At the PBE0-D3(BJ) level, gaseous YCp2(OEt) shows a d_min(Y-C), central atom to ligand of 2.635 Å, a longest Y–C coordination distance at the Y center of 2.666 Å, an Y-O bond length (central atom to ligand) of 2.015 Å, a partial charge on the central Y from IAO population analysis of 1.30 e and a Bader partial charge on the Y centre of 2.04 e. At the ωB97X-D3(BJ) level, gaseous Y(EtCp)2⁺ (singlet, rearranged, cation of: bis(ethylcyclopentadienyl)yttrium) shows a shortest d(Y–C) of 2.513 Å. According to PBE0-D3(BJ), gaseous [Y(nPr)3]2 has a d_min(Y-C), central atom to ligand of 2.339 Å, a longest Y–C coordination distance at the Y center of 2.532 Å, a partial charge on the central Y from IAO population analysis of 1.16 e, a Bader partial charge on the Y centre of 1.97 e and a through-space distance between the two central atoms of 3.365 Å. According to PBE0-D3(BJ), gaseous YCp3(NHMe2) has a d_min(Y-C), central atom to ligand of 2.675 Å, a longest Y–C coordination distance at the Y center of 2.768 Å, an Y-N bond length (central atom to ligand) of 2.594 Å, a partial charge on the central Y from IAO population analysis of 1.19 e and a Bader partial charge on the Y centre of 1.96 e. At the PBE0-D3(BJ) level, gaseous Y(C5Me5)3 shows a d_min(Y-C), central atom to ligand of 2.729 Å, a longest Y–C coordination distance at the Y center of 2.807 Å, a partial charge on the central Y from IAO population analysis of 1.24 e and a Bader partial charge on the Y centre of 1.94 e. At the PBE0-D3(BJ) level, gaseous YCp3(py) (py: pyridine) shows a d_min(Y-C), central atom to ligand of 2.678 Å, a longest Y–C coordination distance at the Y center of 2.748 Å, an Y-N bond length (central atom to ligand) of 2.584 Å, a partial charge on the central Y from IAO population analysis of 1.19 e and a Bader partial charge on the Y centre of 1.97 e. According to PBE0-D3(BJ), gaseous Y(MeCp)3 has a d_min(Y-C), central atom to ligand of 2.645 Å, a longest Y–C coordination distance at the Y center of 2.708 Å, a partial charge on the central Y from IAO population analysis of 1.24 e and a Bader partial charge on the Y centre of 1.94 e. At the ωB97X-D3(BJ) level, gaseous Y(EtCp)3 (name: tris(ethylcyclopentadienyl)yttrium) shows a shortest central atom–ligand distance d(Y–C) of 2.631 Å, a max. central atom-ligand distance d(Y-C) of 2.698 Å and a EtCp-Y-EtCp angle of 120 degrees. At the PBE0-D3(BJ) level, gaseous YCp2(NHtBu) shows a d_min(Y-C), central atom to ligand of 2.636 Å, a longest Y–C coordination distance at the Y center of 2.649 Å, an Y-N bond length (central atom to ligand) of 2.156 Å, a partial charge on the central Y from IAO population analysis of 1.24 e and a Bader partial charge on the Y centre of 1.99 e. According to PBE0-D3(BJ), gaseous YCp3(SMe2) has a d_min(Y-C), central atom to ligand of 2.684 Å, a longest Y–C coordination distance at the Y center of 2.733 Å, an Y-S bond length (central atom to ligand) of 2.901 Å, a partial charge on the central Y from IAO population analysis of 1.11 e and a Bader partial charge on the Y centre of 1.93 e. According to PBE0-D3(BJ), gaseous YCp2(CF3) has a d_min(Y-C), central atom to ligand of 2.413 Å, a longest Y–C coordination distance at the Y center of 2.622 Å, a partial charge on the central Y from IAO population analysis of 1.23 e and a Bader partial charge on the Y centre of 2.00 e. At the ωB97X-D3(BJ) level, gaseous Y(EtCp)2⁻ (singlet, anion of: bis(ethylcyclopentadienyl)yttrium) shows a shortest central atom–ligand distance d(Y–C) of 2.643 Å, a max. central atom-ligand distance d(Y-C) of 2.682 Å and a EtCp-Y-EtCp angle of 133 degrees. At the PBE0-D3(BJ) level, gaseous YCp2(OSiMe3) shows a d_min(Y-C), central atom to ligand of 2.632 Å, a longest Y–C coordination distance at the Y center of 2.649 Å, an Y-O bond length (central atom to ligand) of 2.046 Å, a partial charge on the central Y from IAO population analysis of 1.33 e and a Bader partial charge on the Y centre of 2.05 e. At the PBE0-D3(BJ) level, gaseous YCp2(SiMe3) shows a d_min(Y-C), central atom to ligand of 2.613 Å, a longest Y–C coordination distance at the Y center of 2.621 Å, an Y-Si bond length (central atom to ligand) of 2.922 Å, a partial charge on the central Y from IAO population analysis of 1.16 e and a Bader partial charge on the Y centre of 1.88 e.